{"formula": "GaRh2CaSi", "sg": "I4mm", "case": "Sn atom occupying a Ga lattice site, on 1 of 5 sublattice sites", "xc": "BEEF-vdW", "density of states N(E) averaged over approximately E_F ± 0.4 eV [states/eV per atom]": 0.408}
{"formula": "Al3CuNiPdY3", "sg": "P3", "case": "neutral Pd on the Al site, 27-atom simulation cell", "xc": "vdW-DF-C09", "density of states N(E) averaged over approximately E_F ± 0.4 eV [states/eV per atom]": 0.690}
{"formula": "TiPtSi", "sg": "P63mc", "case": "neutral Pt-on-Si antisite, 36-atom cell", "xc": "DFT-PBEsol", "density of states N(E) averaged over approximately E_F ± 0.4 eV [states/eV per atom]": 0.533}
{"formula": "Mo2NbSi6", "sg": "C222", "case": "vanadium atom occupying a Mo lattice site, on 1 of 8 sublattice sites", "xc": "DFT-PBEsol", "remark": "doubtful: the average over energy may be far from the value at the Fermi level itself, and can even change the other way", "density of states N(E) averaged over approximately E_F ± 0.4 eV [states/eV per atom]": 0.303}